Formula, Symmetry, Case, Functional, Remark, Result
bare GaN(10-10) surface, -, "band of the Hf-N stretch of N bonded to two C and Hf (mixed with the rock of CH3 bonded to N; one mode per cell) at the reacting site after the step Hf(NMe2)4 → Hf(NMe2)3* + NMe2*, cell area 1.0 nm²", GGA-PBEsol, not checked against measurements; the product may have lower forms, "infrared intensity (per cell, field normal to the surface) 16 km/mol"
cubic V, Im-3m, "F interstitial, energetically preferred site, F with 6 neighboring V", r²SCAN, "run without spin, though r2SCAN would give the crystal moments", shortest F-V distance 1.95 Å; distance of F from the nearest ideal V site 1.49 Å
gaseous PMe2(SiMe3), -, name: dimethyl(trimethylsilyl)phosphine, CCSD(T)//ωB97X-D3(BJ), not checked against measurements, vertical ionization energy 8.11 eV; adiabatic ionization energy 7.37 eV
"fluorinated w-ZnO(10-10), 11.9 F nm⁻²", -, "surface Zn atom (bonded to 3 O and 2 F; 1.4 Å below the adsorbate-free surface's top heavy atom) beside intact adsorbed iPrOH, surface coverage 0.75 nm⁻²", r²SCAN+rVV10, "the surface is metastable, as it has a lower form; a bond of the surface opens", shortest bond length Zn-O 1.94 Å; longest bond length Zn-O 2.24 Å; shortest bond length Zn-F 1.97 Å; longest bond length Zn-F 2.12 Å
layered hexagonal (held flat) AlN with Zn on 8.33% of the cation sites and Hf on 8.33% of the cation sites, -, "clamped to the wurtzite phase's (0001) plane at +3% biaxial strain, one quasi-random Al40Zn4Hf4N48 cell", HSE06 on r²SCAN+rVV10 geometries, not checked against measurements, highest filled level relative to the wurtzite film's (aligned at the anions) 0.63 eV; lowest empty level relative to the wurtzite film's (aligned at the anions) 0.34 eV
HCOOH adsorbed on Mo(110) already carrying 10.7 CO adsorbates per square nanometre, -, surface cell area 1.12 nm², optB88-vdW//rev-vdW-DF2, the same calculation in rev-vdW-DF2 missed its lab check on clean surfaces, adsorption energy (negative if bound) -0.67 eV; change in adsorption energy from the clean surface (positive if weaker) 1.05 eV
cubic ScAl intermetallic, Pm-3m, "vacancy-mediated Fe diffusion, replacing aluminum, with an aluminum-site vacancy as its partner", RPBE on r²SCAN geometries, "not checked against measurements; the whole cell distorts, so it may depend on the cell's size; an upper bound; activation energies built on it missed their lab check", migration barrier (in all three dimensions) 2.49 eV; top of the highest hop in which the guest moves (above the lowest guest-vacancy pair) 1.96 eV
"aqueous conversion of [WO(C4H4O6)(OH)(H2O)] (distorted square pyramidal, doublet, ligand bound by 1 alcohol O and 1 carboxyl O, protonated at alcohol O and carboxyl O) to [W(C4H4O6)(OH)3(H2O)] (octahedral, doublet, ligand bound by 1 alcohol O and 1 carboxyl O, protonated at alcohol O and carboxyl O)", -, "balanced by liquid water; ligand, in any protonation state: L-tartrate", r²SCAN-D4/SMD//B3LYP-D4 with no outer waters, not checked against measurements, standard Gibbs energy change at 25 °C 8.9 kJ/mol
structurally amorphous Ti₆₀N₁₅O₂₅, -, static configuration from a melt quench, r²SCAN + Kubo-Greenwood on PBEsol geometries, this method missed its lab check on glasses; a learned potential made the glass, residual resistivity 259 μΩ cm
SiH₂CH₃ adsorbate on a C54-type TiSi₂(111) slab with Si termination and 1.7 preadsorbed C₆H₆ per nm², -, surface cell area 1.82 nm², rev-vdW-DF2, this method missed its lab check on clean surfaces; the clean surface's cell may differ in width, change in adsorption energy from the clean surface (positive if weaker) -0.03 eV
•Si(N)_3 defect near the SiO₂/Si₃N₄ interface, -, "2.0 Å into the amorphous Si3N4 from interface 1, total charge +1, reaction: Si-H → bare Si + H on a nearby anion", HISS, one path at one site in one model; may include a change elsewhere in the stack; not checked against measurements, energy of the transition state relative to the neutral passivated site alone and a hole at the valence edge of amorphous Si3N4 1.82 eV; energy of the final state relative to the neutral passivated site alone and a hole at the valence edge of amorphous Si3N4 0.86 eV
Hf₂Si₂O₅N₂ in non-crystalline form, -, "reaction Si-O + HBr → Si-Br + H-O of one molecule with one Si-O bond, at a typical Si–O–Si linkage of 129°, breaking bond 1.67 Å, target Si bonded to 2 O and 2 N, leaving O to 2 Si", r²SCAN+rVV10, "barely checked against measurements; a learned potential made the glass; other bonds change too; probably about 0.2 eV too low, to judge by coupled cluster on molecules; the search is unsure in glasses with a metal; the highest of 2 saddles", transition-state energy (relative to the free gas and the empty glass) 2.05 eV
AlN (aluminum nitride), -, "O interstitial, μ_tot(q = 0) = 0 μB, μ_tot(q = -1) = 1 μB", DD-r²SCAN, one charge is never the lowest (negative U), mass-weighted displacement ΔQ between the charge states (0/-1) 4.51 amu^½ Å; largest displacement of an atom between the charge states (0/-1) 0.82 Å
InGaZnO4, P2/m, "Zn on Ga's site next to a vacancy of Ga, with its cations ordered, net spin 3 μB at charge +1 and 2 μB at charge 0, in a metastable form at charge +1", DD-r²SCAN, the same atoms are lower as another defect; such values missed their lab check, vertical emission energy if radiative (electron capture at charge +1) 1.66 eV; vertical photoionization energy (hole release from charge +1) 2.42 eV
splitting of the silicon model compound Si(OH)₃-SiH₂F at the Si-Si bond by HF in water, -, "with 3 extra explicit water molecules and 1 M etchant, via an associative route other than the lowest route identified", LC-ωPBE-D3(BJ)/SMD//B3LYP-D4, this method missed its lab check, Gibbs energy barrier at 25 °C (largest rise from the reactants or any minimum reached first) 94.6 kJ/mol
WF on Si-terminated tetragonal WSi₂(112) with 9.6 preadsorbed F atoms per nm², -, surface cell area 1.24 nm², rev-vdW-DF2, the surface itself rearranges; may include a further rebuilding of the surface, shortest bond from adsorbate W to surface Si 2.52 Å; shortest bond from adsorbate W to surface W 3.00 Å; W-F bond length within the adsorbate 1.86 Å